Calculated properties

a freestanding (101)-oriented HfO₂ thin film 8 cation layers thick, cut from the ferroelectric orthorhombic Pca2_1 phase (polar axis c, with 3 H2O taken up on each face and 1 × (H⁺ taken off on the positive face and H⁺ added on the negative face) per 36 Å² cell) was studied in r2SCAN+rVV10 (remark: not checked against measurements), where its mean cation q_Bader (cation layer 7 from the +P face) equals 2.67 e and its mean cation q_Bader (cation layer 8 from the +P face) equals 2.66 e.

Within r2SCAN+rVV10, a freestanding (011)-oriented ZrO₂ thin film 8 cation layers thick, cut from the ferroelectric orthorhombic Pca2_1 phase (polar axis c, at +3% biaxial strain, bare, faces named by its polarization as cut) (remark: not checked against measurements; the film left that phase as it relaxed, and what it became depends on the search) is found to have a mean cation q_Bader (cation layer 7 from the +P face) of 2.64 e and a mean cation q_Bader (cation layer 8 from the +P face) of 2.62 e.